Computed values

With PBEsol, we obtain for Na2CdSnS4 (space group I-4) a V/N of 26.3 A^3/atom.
Calculations on zinc replacing aluminum in Cu2AlBS4 (space group I-4) (sublattice concentration 1/4) with LDA (remark: doubtful) yield a net spin magnetization integrated over the cell of 0.348 Bohr magnetons and a maximum local spin moment of 0.027 Bohr magnetons.
With r²SCAN+D3(BJ), we obtain for bromine replacing selenium in Zn7S4Se3 (space group R3) (sublattice concentration 1/6) a substitution energy of 1.99 eV.
With PBEsol, we obtain for TiNb2As (space group I-4) (remark: without LO-TO splitting) a maximum zone-center phonon frequency (no LO-TO splitting) of 300 cm⁻¹.